Simulation summary

crystal  space group  method  E_f [eV per atom]
MgNa3As  P4/nmm  r2SCAN  -0.43